Computed values

Crystal & Symmetry & Functional & net magnetization [μ_B/atom] \\
\hline
Pd$_{3}$PtIn$_{4}$ & Im$\bar{3}$m & r2SCAN meta-GGA & 0.00 \\
LiCuF$_{4}$ & I4/mcm & r2SCAN+rVV10 & 0.00 \\
Rb$_{2}$Sn$_{2}$O$_{3}$ & R$\bar{3}$m & r2SCAN meta-GGA & 0.00 \\
ScNbRu2 & Fm-3m & r2SCAN meta-GGA & 0.00 \\
ZnBe(CN$_{2}$)$_{2}$ & C222 & HSE06 hybrid DFT & 0.00 \\
Sr$_{2}$ThS$_{3}$ & C2/m & DFT (PBEsol) & 0.00 \\
TiMoSi$_{4}$ & F222 & r2SCAN meta-GGA & 0.00 \\
YScSe2 & R3m & r2SCAN meta-GGA & 0.00 \\